Compound	Symmetry	System	Functional	Remark	Result
the reactant complex of the gas-phase abstraction Cu(iPr-amd) + NH2 → Cu(CH3CH(CH3)NC(CH2)NCH(CH3)CH3) + NH3	-	doublet; iPr-amd: N,N'-diisopropylacetamidinate	ωB97X-D3(BJ)	-	C-H distance (bond that the reaction breaks) 1.10 Å; C-H Mayer bond order (bond that the reaction breaks) 0.94; N-H distance (bond that the reaction forms) 6.18 Å; N-H Mayer bond order (bond that the reaction forms) 0.00
reaction Ir(cod)(Cp)* → Ir(cyclo[CCHCHCHCH])(cod)* + H* on Ir(211) precovered with 7.7 CO per nm²	-	1.82 nm² cell, cod: 1,5-cyclooctadiene	harmonic transition-state theory on optB88-vdW//rev-vdW-DF2	the same calculation in rev-vdW-DF2 missed its lab check on clean surfaces' barriers; the saddle has no imaginary mode on a rigid slab; the barrier may be too low, as DFT didn't follow the whole path; may be too fast, as any rise to the separated fragments isn't counted	log10 of the forward rate constant in s⁻¹ (200 °C) 4.5; log10 of the forward rate constant in s⁻¹ (300 °C) 5.9; log10 of the forward rate constant in s⁻¹ (400 °C) 6.9
TiSi₂ (titanium silicide)	Cmcm	freestanding 1.07-nm-thick (001)-oriented thin film, 6-layer slab	DFT (r2SCAN)	this method missed its lab check on elements' work functions	work function 4.52 eV
transfer of one chlorine atom from AlCl₃* to the surface, leaving AlCl₂*, on RhAl(110) (Al/Rh-terminated, 3.0 preadsorbed CH₂CHCH₂/nm²)	-	slab cell with a surface area of 1.01 nm²	optB88-vdW//rev-vdW-DF2	the same calculation in rev-vdW-DF2 missed its lab check on clean surfaces' barriers	activation barrier from the adsorbed reactant 0.74 eV; energy of the transition state relative to the gas-phase reactant -1.61 eV
alpha-Al2O3	R-3c	Mg on Al's site next to N on O's site, in its lowest form at each charge	DFT (r2SCAN)	the supercell may bias an open shell's anisotropy; not checked against measurements	lowest principal value of the elastic dipole (positive if it expands the crystal) (charge -1, Fermi level at the valence band top) 3.9 eV; middle principal value of the elastic dipole (positive if it expands the crystal) (charge -1, Fermi level at the valence band top) 14.5 eV; highest principal value of the elastic dipole (positive if it expands the crystal) (charge -1, Fermi level at the valence band top) 15.3 eV
hydroxylated wurtzite ZnO(0001) with a bridging OH density of 5.6 × 10¹⁴ cm⁻²	-	C atom (in C2H7OSn; bonded to 3 H and Sn; one of 2 alike) of the adsorbed product of the step O-SnMe3* + H2O → O-SnMe2(OH)* + CH4 (earlier: SnMe4 binds at O-H and loses Me as CH4), coverage 0.92 × 10¹⁴ cm⁻²	r²SCAN ΔSCF on r²SCAN+rVV10 geometries	its lab check passed, but had no case like this; the slab has an unscreened polarization field; the slab's own field lowers the top's lines by roughly 0.2 eV against the substrate's; the product may have lower forms	core-level C 1s binding energy (from the vacuum level of the adsorbate-free surface, calibrated to one measured line) 287.95 eV
CH₃* on PhEt-covered Mo(321) (1.2 PhEt nm⁻²)	-	1.67 nm² cell, PhEt: ethylbenzene	RPBE//rev-vdW-DF2	the same calculation in rev-vdW-DF2 missed its lab check on clean surfaces; the clean surface's cell may differ in width	change in adsorption energy from the clean surface (positive if weaker) 0.04 eV
amorphous InGaZnO₄ surface with 6.9 OH groups per square nanometer	-	reaction O-H* + SiHCl3 → O-SiHCl2* + HCl (first ligand exchange), A_cell = 1.16 nm²	transition-state theory on r²SCAN+rVV10	this method missed its lab check on barriers; a higher saddle may lie on the way; one patch of a glass that a learned potential made	log10 of the rate of crossing the barrier in s⁻¹ (from the gas at 1 Torr, per free site, 300 °C) 3.0; log10 of the rate of crossing the barrier in s⁻¹ (from the gas at 1 Torr, per free site, 400 °C) 2.7
Ti₅Si₃ (titanium silicide)	P6₃/mcm	yttrium-for-silicon substitution (Y_Si)	PBEsol on r²SCAN geometries	not checked against measurements	solution energy (against bulk Y and bulk Si) 5.25 eV
HfZrO₄ (hafnium zirconium oxide)	Pc	vacancy–gallium complex (Va_O–Ga_Hf), polar o-phase, (001) planes stacked Hf/Zr/Hf/Zr, q = -2, spin state S = 1/2, O site with a first shell of 2 Hf + 1 Zr at d_avg = 2.11 Å, local symmetry ~C1	PBEsol on HSE06 geometries	-	net spin on all the Ga atoms 0.21 electrons; net spin on all the Hf atoms 0.15 electrons; net spin on all the O atoms 0.32 electrons; net spin on all the Zr atoms 0.32 electrons
surface-fluorinated monoclinic HfO₂(1̄11) (F areal density 18.3 nm⁻²)	-	one impact of a neutral 25 eV Cl atom, incidence normal to the surface, impact site 0.1 Å from the uppermost Hf atom, passing 0.54 Å from F sitting 1.8 Å above the top and 0.10 Å from Hf sitting at the top, target at 0 K, depths relative to the host's topmost atom, positive down	r²SCAN molecular dynamics	one trajectory, not a mean	depth of the projectile (at 35 fs) -1.95 Å; depth of the projectile (at 48.3 fs) -1.68 Å; depth of the projectile (at 79.5 fs) -1.95 Å; depth of the projectile (at 123.1 fs) -1.89 Å; depth of the projectile (at 149 fs) -1.98 Å; depth of the projectile (at 221 fs) -2.07 Å
cubic AsB	F4̄3m	silver-for-boron substitution (Ag_B)	DD-RSH-CAM	-	highest stable charge 1 e; lowest stable charge -2 e
bare Si0.5Ge0.5(100), with buckled dimers (p(2×2))	-	etch step CH3Cl(g) → CH3 (on 1 Ge) + Cl (on 1 Si) (CH3Cl breaking its C-Cl bond), 1.22 nm² cell	r²SCAN+rVV10	one random arrangement of the alloy	change in the cell's outward dipole (at the transition state, from the surface before the step) 0.24 e Å; Hirshfeld charge of the reacting Ge atom (at the transition state) -0.09 e; Hirshfeld charge of the reacting C atom (at the transition state) -0.05 e; Hirshfeld charge of the reacting Cl atom (at the transition state) 0.04 e; change in the cell's outward dipole (with the products adsorbed, from the surface before the step) 0.00 e Å
amorphous In-Ga-O with In:Ga = 3:1	-	54 In atoms, defect-free, melt-quenched sample 8	DFT (r2SCAN)	not checked against measurements; a learned potential made the glass	mean initial-state In 1s binding-energy shift (of the 18 bonded to 5 O, relative to the mean of all) 0.08 eV; mean initial-state In 1s binding-energy shift (of the 33 bonded to 6 O, relative to the mean of all) -0.06 eV
conversion of adsorbed Ru(acac)3 into adsorbed Ru(CH₃C(O)CHC(CH₂)O)(acac)2 plus adsorbed H on Ru(0001) covered beforehand with 3.1 C₂H₅ per nm²	-	1.59 nm² cell, acac: acetylacetonate	RPBE//rev-vdW-DF2	the reactant is unbound in this method, so this means little	activation barrier from the adsorbed reactant 0.63 eV
amorphous GeO2	-	reaction Ge-O + HBr → Ge-Br + H-O of one molecule with one Ge-O bond, at one 1.74 Å bond picked as typical, with the attacked Ge bonded to 4 O, and the leaving O to 2 Ge at an angle of 127° to the bond	PBE0-D3(BJ) on r²SCAN+rVV10 geometries	a learned potential made the glass; the attacked bond doesn't fully break	computed gap of the cell at Γ (in the product) 4.61 eV
H-saturated Ge(110) (one H bonded to each top Ge atom) after 4.4 H per nm² has been adsorbed	-	reaction H(g) → H(surface), 1.36 nm² slab cell	RPBE//r²SCAN+rVV10	r2SCAN+rVV10 missed its lab check on metals; a rebuilt layer, which a real surface needn't reach	mean reaction energy (from zero up to this coverage) -2.06 eV
decomposition SiFCH₃* → CH₃* + SiF* on MoSi₂(110) (tetragonal, Mo/Si-terminated)	-	-	RPBE//rev-vdW-DF2	not checked against measurements	reaction energy (each species adsorbed separately) 0.54 eV
vacant As site near the boundary between Al₂O₃ and In₀.₅Ga₀.₅As(110)	-	IF 2, lower (110) In₀.₅Ga₀.₅As face against Al₂O₃, depth 9.1 Å in In₀.₅Ga₀.₅As, NN: 2 Ga, 2 In	hybrid DFT (HSE06)	one site in one model; one charge is only metastable; this method missed its lab check	transition level above valence band of amorphous Al2O3 (-1/-2) 4.57 eV; transition level below conduction band of amorphous Al2O3 (-1/-2) 0.87 eV
cubic Y2O3	Ia-3	interstitial W, in the lowest form on its migration path	DFT-PBEsol	not checked against measurements	relaxation volume (charge +2, Fermi level at the valence band top) 10.9 Å³; relaxation volume (charge +2, Fermi level at the conduction band bottom) 19.1 Å³
SiH₃N(CH₃)₂ adsorbed on Si-terminated TaSi₂(101̄2) precovered with 6.5 I per nm²	-	slab cell with a surface area of 1.53 nm²	optB88-vdW//rev-vdW-DF2	the same calculation in rev-vdW-DF2 missed its lab check on clean surfaces; the surface itself rearranges; an adsorbed state may be short-lived; it may split as it lands; the search may have missed a lower arrangement of the layer	adsorption energy (negative if bound) -0.57 eV
amorphous Ga-Zn-O with Ga:Zn = 1:2	-	O atom (bonded to 1 Ga and 3 Zn at 1.84 to 2.09 Å) (the lower in coupling of 2 such), defect-free, melt-quenched sample 5	r²SCAN with semicore states	such values missed their lab check; a learned potential made the glass	quadrupole coupling C_Q of ¹⁷O -2.83 MHz
BiSbTe₃	P2/m	carbon-for-bismuth substitution (C_Bi), ordered phase of the alloy	r²SCAN+rVV10	-	distance from the C atom to its nearest neighbour, Te (charge +1) 2.07 Å; displacement of the C atom from the lattice site (charge +1) 1.31 Å; distance from the C atom to its nearest neighbour, Te (charge 0) 2.09 Å; displacement of the C atom from the lattice site (charge 0) 1.32 Å; distance from the C atom to its nearest neighbour, Te (charge -1) 2.24 Å; displacement of the C atom from the lattice site (charge -1) 0.57 Å
NbAs (niobium arsenide)	I4₁md	freestanding 2.95-nm-thick (001)-oriented thin film, thickness: 20 atomic layers, surfaces: nonequivalent, top termination: Nb, temperature: 300 K, current direction: less conductive in-plane <100>	PBEsol on rescaled r²SCAN geometries	not checked against measurements	ballistic conductance per width (Fermi level shifted by -0.2 eV) 13.1 G₀/nm; ballistic conductance per width (Fermi level shifted by -0.1 eV) 11.4 G₀/nm; ballistic conductance per width (Fermi level shifted by +0.1 eV) 6.59 G₀/nm; ballistic conductance per width (Fermi level shifted by +0.2 eV) 6.31 G₀/nm
CdTe:I (F-43m, N_I = 4.5×10²⁰ cm⁻³, 3.12% of Te sites)	-	ordered neutral dopants, r2SCAN+rVV10 lattice parameters of the pristine host, spin-orbit coupling neglected	HSE06 on r²SCAN geometries	not checked against measurements	band velocity relative to the undoped band's (corrected for the array's band folding, at the Fermi surface) 1; spectral weight kept by the unfolded band (at the Fermi surface) 98 %; share of the band on I (at the Fermi surface) 1.7 %; share of the band on the replaced atom before doping (at the Fermi surface) 1.7 %
amorphous InGaZnO_x (In/Ga/Zn molar ratio 2/1/3)	-	O atom (bonded to 3 In at 2.08 to 2.13 Å), defect-free, melt-quenched sample 5	LAK on r²SCAN geometries	such values missed their lab check; a learned potential made the glass	quadrupole coupling C_Q of ¹⁷O 5.44 MHz
La-doped antipolar orthorhombic Pbca HfO₂ with 6.25% La on the cation sites and 1.56% charge-compensating O vacancies on the O sites	-	lattice-matched to the polar phase's (111) plane under +1% biaxial strain, own minimum-energy orientation, cation disorder from a single Hf₃₀La₂O₆₃ SQS	r²SCAN+rVV10	-	mean Bader charge of La 2.14 e; mean Bader charge of Hf 2.73 e; mean Bader charge of O -1.37 e
intermetallic PtAl₂	Fm3̄m	copper-for-platinum substitution (Cu_Pt), element-rich limits at μi = μi(pure element) or where a vacancy formation energy reaches zero, other compounds neglected	optB86b-vdW on r²SCAN geometries	not checked against measurements	solution energy (Pt-rich, Cu from bulk Cu) 2.06 eV; solution energy (Al-rich, Cu from bulk Cu) -0.60 eV
amorphous In-Ga-Zn oxide (In:Ga:Zn = 3:2:1)	-	Zn atom (bonded to 4 O; to 5 O without the defect; 2.12 Å from the defect) at an O vacancy holding one H (charge +1; as H on metal; the missing O was bonded to 2 In, 1 Ga and 1 Zn; nearest metals Ga at 1.8 Å, Zn at 2.1 Å, In at 2.2 Å, In at 2.5 Å and In at 3.4 Å)	LAK on r²SCAN geometries	such values missed their lab check; a learned potential made the glass	quadrupole coupling C_Q of ⁶⁷Zn 18.3 MHz
short-circuited metal-insulator-metal stack (metal: Pt(111), insulator: wurtzite Al₀.₆₇Sc₀.₃₃N(0001))	-	8 cation planes thick, ordered alloy with zigzag chains of the rarer cation, fcc Pt strained to fit the film, abrupt single-domain model, polarized from bottom to top, with one added H atom in the layer of cation plane 6 from the bottom, one per 55 Å², neutral cell, planes counted from the interface that the polarization points away from	r²SCAN+rVV10	not checked against measurements	defect-induced band shift relative to the Fermi level in cation plane 7 -0.48 eV; defect-induced band shift relative to the Fermi level in cation plane 8 -0.22 eV
ZrC	Fm-3m	Si migration by the vacancy mechanism, on Zr's site, paired with a vacancy of Zr, rich limits set by the pure elements or spontaneous vacancies, ignoring other compounds	DFT (r2SCAN)	this method missed its lab check; a lower path may be missing; diffusion in real samples may be far faster	activation energy of diffusion with equilibrium vacancies (Zr-rich) 9.19 eV; activation energy of diffusion with equilibrium vacancies (C-rich) 8.04 eV
regular Si-O bond near the a-Hf₀.₅Zr₀.₅O₂/a-SiO₂ interface	-	1.5 Å into the amorphous SiO2 from interface 1, total charge 0, reaction: Si-O + H2 → Si-H + H-O	r²SCAN + harmonic transition-state theory	one path at one site in one model; only H's modes are counted; no tunnelling; not checked against measurements	kinetic isotope effect on the forward rate, hydrogen over deuterium (at 125 °C) 1.8; kinetic isotope effect on the forward rate, hydrogen over deuterium (at 400 °C) 1.9; kinetic isotope effect on the reverse rate, hydrogen over deuterium (at 125 °C) 3.9; kinetic isotope effect on the reverse rate, hydrogen over deuterium (at 400 °C) 2.5